First-principles data

With BEEF-vdW, we obtain for a (001) slab of CeAgSi₂ (Cmcm) (film thickness 4.1 Å) a net spin moment of 0.0 μB/atom.

With DFT-r2SCAN, we obtain for the (110) surface of TaNb2Mn3 (P4/mmm) (6.4 Å film) a net spin moment of 0.7 μB/atom.

With DFT-PBEsol, we obtain for a (100) slab of VFePtPd (I4̄m2) (film thickness 3.8 Å) (remark: doubtful) a net spin moment of 0.3 μB/atom.

With DFT-HSE06, we obtain for Ag₂MnSiS₄ (I4̄2m) a net spin moment of 0.6 μB/atom.

With DFT-PBEsol, we obtain for a (100) slab of Pd₃Ni₇ (C2/m) (film thickness 19.1 Å) a net spin moment of 0.6 μB/atom.

Calculations on a (001) slab of NiAu (P4/nmm) (film thickness 13.9 Å) with DFT-PBEsol yield a net spin moment of 0.3 μB/atom.

With DFT-PBEsol, we obtain for a (110) slab of CoPt₄ (I4/m) (film thickness 12.9 Å) a net spin moment of 0.6 μB/atom.

With DFT-HSE06, we obtain for the (001) surface of Hf2CrN3 (Immm) (9.2 Å film) a net spin moment of 0.6 μB/atom.